* Sr4IrAg3 (R-3m): LDA mean atomic volume 24.5 Å³ per atom
* GaB4As3PSb (P1): r2SCAN d_max from Sb to its first coordination shell 2.292 Å
* MgCdZn4O6 (P3), -1.5% biaxial strain in the (0001) plane: MACE-MPA-0 (machine-learned potential) strain energy per atom 3.301 meV per atom, mean in-plane normal stress in the tension-positive convention -2.765 GPa
* TiTa2Mo (P4/mmm): LAK density of states within about 0.2 eV of the Fermi energy 1.263 states/eV per atom, avg. Fermi velocity vF 3.825 10⁵ m/s, energy per atom referenced to the Immm structure 8.78 meV per atom
* B2 NiTi (Pm-3m), at 4 GPa: LDA density of states within about 0.2 eV of the Fermi energy 1.377 states/eV per atom, avg. Fermi velocity vF 3.456 10⁵ m/s
* ordered Ca2Sn0.5Si0.5O4 (Cmmm), on the lattice of Ca4SiGeO8: HSE06 (remark: doubtful: two programs disagree under PBEsol) calculated direct band gap 6.058 eV
* ZrTiPd2Si4 (Pm), +0.75% biaxial strain in the (001) plane: PET-OMat-S (machine-learned potential) strain energy per atom 0.990 meV per atom, mean in-plane normal stress in the tension-positive convention 1.306 GPa
* PbSnZnSe3 (Imm2): r2SCAN formation energy from the elements -0.49 eV per atom